Computed values

When a Mg substitutional on Hf complexed with a F substitutional on O in polar orthorhombic HfO2 (space group No. 29) is calculated with PBE0, the association energy for (F_{O}–Mg_{Hf})^{-} formed from F_{O}^{+} + Mg_{Hf}^{2-} (isolated defects minus complex) is 0.92 eV and the association energy for (F_{O}–Mg_{Hf})^{3-} formed from F_{O}^{-} + Mg_{Hf}^{2-} (isolated defects minus complex) is 0.41 eV.